DFT results

We ran DFT (r2SCAN) on Zn substituting for Cu in BaNiCu2 (R-3m) (1 in 16) and found that its cell parameter a is 4.183 Å, its c is 16.39 Å, its average distance from the dopant site to its 6 nearest neighbors is 2.479 Å and its relative variation of the volume per atom is 0.605 %.
We ran DFT (PBEsol) on a neutral Ru-on-P antisite (RuP) in RuSc$_{6}$P$_{2}$ (P31m) (27 atoms/cell) and found that its average DOS within approximately ±0.4 eV of the Fermi level is 0.999 states/eV per atom.
When a (10$\bar{1}$0) slab of Al$_{2}$Pt$_{2}$MgCa (P$\bar{3}$m1) (15.2 Å slab) is calculated with DFT (LDA) (remark: doubtful), the average DOS within approximately ±0.2 eV of the Fermi level is 0.464 states/eV per atom.
We ran DFT (PBEsol) on a (110) slab of Cu$_{4}$Zr$_{3}$Sc (P4/mmm) (9.1 Å slab) and found that its average DOS within approximately ±0.2 eV of the Fermi level is 1.062 states/eV per atom.
We ran hybrid DFT (HSE06) on the (010) surface of In4AlP2Sb3 (Cm) (8.7 Å film) and found that its average nearest-neighbor distance is 2.559 Å, its film thickness t from the outermost nuclear positions is 7.595 Å and its shortest interatomic distance d$_{min}$ is 2.346 Å.
We ran hybrid DFT (HSE06) on substitutional P on the O site (PO) in H$_{2}$MnOCl$_{2}$ (Pnma) (12.5% P doping) (remark: doubtful: the result may have an error that comes from the set-up or the analysis) and found that its largest on-site spin moment is 4.415 μ_B.
We ran DFT (r2SCAN) on a (10$\bar{1}$1) slab of Cu$_{3}$Ag$_{2}$ (R$\bar{3}$m) (9.4 Å slab) and found that its average nearest-neighbor distance is 2.525 Å, its film thickness t from the outermost nuclear positions is 8.376 Å and its shortest interatomic distance d$_{min}$ is 2.426 Å.
When a (100) slab of Au$_{3}$InSbBi (P2$_{1}$/m) (14.8 Å slab) is calculated with DFT (PBEsol), the work function φ is 4.2 eV.
When a (110) slab of Ti$_{5}$CN$_{4}$ (I4/mmm) (4.2 Å slab) is calculated with r²SCAN+rVV10, the work function φ is 2.7 eV.
We ran DFT (PBEsol) on neutral C in an interstitial position ($\mathrm{C_{i}}$) in Pt$_{4}$SrBa$_{8}$ (P$\bar{1}$) (26 atoms/cell) and found that its average DOS within approximately ±0.4 eV of the Fermi level is 0.642 states/eV per atom.
When substitutional S on the N site ($\mathrm{S_{N}}$) (site 4 of 4) in VNb$_{4}$Ta$_{2}$N$_{7}$ (P$\bar{6}$m2) (14.3% S doping) is calculated with PBEsol+DMFT, the largest lasting magnetic moment of any d shell in the paramagnetic regime is 0.317 μ_B and the maximum short-time (τ = 0) d-shell moment is 1.833 μ_B.
When PbSnAgYS$_{4}$ (P2/m) is calculated with DFT (PBEsol), the compression modulus is 70 GPa.
We ran HISS on the (001) surface of LaRhGe2 (Cmcm) (8.7 Å film) (remark: doubtful: it includes the strain energy of another functional's geometry) and found that its E$_{surf}$ is 1.2 J/m^2.
When As substituting for Se in Ge2SSe (P3m1) (1 in 9) is calculated with DFT (LDA) (remark: doubtful: it includes the strain energy of another functional's geometry), the energy of substitution is 0.5 eV.
When the neutral Ge vacancy (VGe) (site 8 of 15) in ordered Ge$_{0.9375}$Si$_{0.0625}$ (P1) (32-atom cell, Ge-rich growth conditions) is calculated with BEEF-vdW (remark: doubtful: it includes the strain energy of another functional's geometry), the formation energy is 1.7 eV.
When Sr substituting for Ti in tetragonal PbTiO3 (P4mm) (1 in 8) is calculated with DFT (r2SCAN), the energy of substitution is 5.9 eV.
When a (100) slab of GaIn$_{2}$As$_{2}$Sb (I$\bar{4}$m2) (8.6 Å slab) is calculated with vdW-DF2, the conduction band minimum below the vacuum level is 4.5 eV.
When the (11-20) surface of LaHfAu2Ga2 (P-6m2) (6.7 Å film) is calculated with hybrid DFT (HSE06) (remark: doubtful: it includes the strain energy of another functional's geometry), the E$_{surf}$ is 1.4 J/m^2.
We ran r²SCAN+rVV10 on substitutional Au on the Cu site (AuCu) in Cu$_{2}$AgCo$_{9}$ (C2/m) (site fraction 1/8) and found that its average DOS within approximately ±0.4 eV of the Fermi level is 0.808 states/eV per atom, its DOS spin polarization near E$_{F}$ is -67.30 %, its net spin magnetic moment per cell is 68.84 μ_B and its largest on-site spin moment is 2.030 μ_B.
When an ultrathin sheet of ZnYPS is calculated with DFT (LDA), the ionization potential (IP) is 6.3 eV.
We ran optPBE-vdW on Ga$_{5}$TiIn$_{3}$Sb$_{9}$ (P1) (dopants on nearby sites) (remark: doubtful: the moment doesn't fit the electron count, so bands are partly filled on this k-mesh) and found that its net spin magnetic moment per cell is 1.75 μ_B and its largest on-site spin moment is 0.741 μ_B.
When Sr$_{6}$Se$_{2}$Te$_{3}$S (Cm) is calculated with DFT (PBEsol) (remark: doubtful: it relaxed to a cell whose proportions differ from the given one's by over 8%), the hole effective mass m$_{h}$* harmonically averaged over directions is 0.405 mₑ and the ΔH$_{mix}$ relative to Sr$_{3}$SeTe$_{2}$ (P$\bar{3}$m1) and Sr$_{3}$SeS$_{2}$ (P$\bar{3}$m1) is 18.37 meV per atom.
When substitutional Cl on the N site (ClN) (next to 3 Hf and 3 Zr) in TiZr$_{4}$Hf$_{3}$N$_{8}$ (R$\bar{3}$m) (site fraction 1/16) is calculated with r²SCAN+SOC (remark: doubtful: it includes the strain energy of another functional's geometry), the energy of substitution is 5.0 eV.
When a (100) film of ScNiC2 (about 8 Å thick, with Co for the outermost Ni) is calculated with DFT (r2SCAN), the average DOS within approximately ±0.2 eV of the Fermi level is 0.453 states/eV per atom.
When the (110) surface of Co3Pt4Cu (P4/mmm) (9.5 Å film) is calculated with hybrid DFT (HSE06) (remark: doubtful: the cells may be in different spin or electronic states, so their differences needn't come from the stated change), the work function φ is 4.8 eV.
When Ir$_{3}$Sc$_{4}$ (R$\bar{3}$m) is calculated with r²SCAN+SOC, the formation energy is -1.0 eV per atom.
We ran DFT (r2SCAN) on AlY$_{4}$Cl$_{5}$ (P$\bar{1}$) and found that its cell parameter a is 3.840 Å, its unit cell dimension b is 8.314 Å and its c is 9.114 Å.
When P substituting for Te in V3Te2 (I4/mmm) (1 in 10) is calculated with PBEsol+DMFT, the largest lasting magnetic moment of any d shell in the paramagnetic regime is 0.264 μ_B and the maximum short-time (τ = 0) d-shell moment is 1.940 μ_B.
We ran HSE12 on O1-nickel dioxide (P$\bar{3}$m1) and found that its theoretical electronic band gap is 2.7 eV.
When Co substituting for Ni in NiZrGeAs (P4/nmm) (1 in 8) is calculated with r²SCAN+rVV10, the average DOS within approximately ±0.4 eV of the Fermi level is 0.454 states/eV per atom, the DOS spin polarization near E$_{F}$ is -22.05 %, the net spin magnetic moment per cell is 3.697 μ_B and the largest on-site spin moment is 1.470 μ_B.
When the (100) surface of BaPt2Al2 (I4/mmm) (8.5 Å film) is calculated with DFT (PBEsol) (remark: doubtful), the average DOS within approximately ±0.2 eV of the Fermi level is 0.492 states/eV per atom.
When substitutional Bi on the As site (BiAs) in Ti$_{3}$Zr$_{3}$SiAs$_{2}$ (P31m) (site fraction 1/6) is calculated with DFT (r2SCAN), the cell parameter a is 7.022 Å, the c is 3.807 Å, the average distance from the dopant site to its 9 nearest neighbors is 2.895 Å and the relative variation of the volume per atom is 2.542 %.